Calculated properties

[DFT-HSE06] MnRh3Ga2 in P-3m1: density of states within about 0.2 eV of the Fermi energy = 0.155 states/eV per atom, electron spin polarization in an energy window around EF = -10.32 %, maximum spin magnetic moment on a single atom = 4.223 μ_B
[DFT-HSE06] Mg4VO5 in I4/m (remark: not the ground state): maximum spin magnetic moment on a single atom = 2.376 μ_B
[WC] (001)-oriented tetragonal Ru₂W surface in #141, 17.6 Å thick: work function φ = 4.65 eV
[DFT-PBEsol] hexagonal GeIrTi in #190, gallium dopant on a germanium site (Ga_Ge), sublattice concentration 1/12: ΔE_sub = -0.05 eV
[DFT-r2SCAN] rhombohedral FeHf₂Mn₃ in #166, magnesium dopant on a manganese site (Mg_Mn), sublattice concentration 1/12 (remark: doubtful): density of states within about 0.4 eV of the Fermi energy = 0.816 states/eV per atom, electron spin polarization in an energy window around EF = -13.09 %, net μ_spin per cell = 21.25 μ_B, maximum spin magnetic moment on a single atom = 3.000 μ_B
[GW (G0W0 from r2SCAN)] w-BN in P63mc: calculated largest gap near EF = 6.631 eV, calculated HOMO-LUMO energy gap ΔEHL = 6.631 eV; vs lab value: BN (hexagonal, P63/mmc): band gap = 6.4 eV (approximate)
[TM] tetragonal In₄SrY₃ in #123, neutral strontium vacancy defect (Vac_Sr), relative to the pure elements, supercell of 32 atoms (remark: doubtful: it includes the strain energy of another functional's geometry): E_f = 1.85 eV
[r2SCAN-L] tetragonal Pt₅SbSn in #123, lead dopant on an antimony site (Pb_Sb), sublattice concentration 1/4: density of states within about 0.4 eV of the Fermi energy = 0.362 states/eV per atom
[DFT-PBEsol] (101̄1)-oriented rhombohedral Nb₆Ru₇ surface in #166, 8.7 Å thick: density of states within about 0.2 eV of the Fermi energy = 1.036 states/eV per atom
[Stillinger-Weber (force field)] rhombohedral ordered Hg₀.₄Zn₀.₆Te in #160: elastic stiffness constant C44 = 14.47 GPa, polycrystalline Poisson's ratio ν (Hill average) = 0.338, longitudinal wave velocity of the polycrystalline aggregate = 3.276 km/s, transverse elastic wave velocity in the polycrystal = 1.621 km/s, Debye temperature (elastic) = 173.7 K
[DFT-HSE06] (101̄1)-oriented trigonal As₂O₆Ra surface in #162, 10.4 Å thick: electron affinity (EA) = 2.87 eV
[DFT-r2SCAN] tetragonal MgS₃Zn₂ in #119, arsenic dopant on a sulfur site (As_S) (next to 4 Zn), with 6.67% arsenic: net μ_spin per cell = 1 μ_B, maximum spin magnetic moment on a single atom = 0.330 μ_B
[HSE06+D3(BJ)] monoclinic ordered W₀.₅Mo₀.₅S₂ in #8, niobium dopant on a molybdenum site (Nb_Mo) (site 1 of 2), sublattice concentration 1/6: calculated HOMO-LUMO energy gap ΔEHL = 0.000 eV
[DFT-PBEsol] SrAu6Si in R-3m: elastic stiffness constant C33 = 124.2 GPa, elastic stiffness constant C44 = 0.63 GPa, polycrystalline Poisson's ratio ν (Hill average) = 0.448
[PET-OMat-S (machine-learned potential)] Ag2CuAl2 in Imm2 (remark: doubtful: it relaxed to a cell whose proportions differ from the given one's by over 8%): bulk elastic modulus = 95 GPa
[PET-OMat-S (machine-learned potential)] CaNiGa4 in Pmma: bulk elastic modulus = 62 GPa
[DFT-r2SCAN] (100)-oriented tetragonal Mg₂Sn₅ surface in #127, 5.2 Å thick (remark: doubtful: it includes the strain energy of another functional's geometry): E_surf = 0.45 J/m²
[DFT-PBEsol] (010)-oriented monoclinic Br₂H₂O₂PbSr surface in #8, 6.0 Å thick: E_surf = 0.47 J/m²
[optPBE-vdW] orthorhombic AgGaSe₄Zn₂ in #42: volume = 25.0 Å³ per atom
[DFT (LDA)] triclinic K₂PbSSe in #2, neutral sulfur antisite on the selenium site (S_Se), 30-atom host supercell: calculated largest gap near EF = 1.063 eV, calculated HOMO-LUMO energy gap ΔEHL = 1.063 eV
[RS-DDH] tetragonal AlBiO₃ in #99: calculated largest gap near EF = 3.273 eV, calculated HOMO-LUMO energy gap ΔEHL = 3.273 eV
[DFT-r2SCAN] Cr3CoTe8 in C2/m, sheet, 1 layer (remark: doubtful: it includes the strain energy of another functional's geometry): formation energy per atom = -0.23 eV/atom
[DFT-HSE06] tetragonal Al₂GaN₃ in #119: volume = 10.7 Å³ per atom
[optPBE-vdW] hexagonal CoNi in #187, gold dopant on a nickel site (Au_Ni), with 8.33% gold: density of states within about 0.4 eV of the Fermi energy = 1.173 states/eV per atom, electron spin polarization in an energy window around EF = -69.65 %, net μ_spin per cell = 26.97 μ_B, maximum spin magnetic moment on a single atom = 1.671 μ_B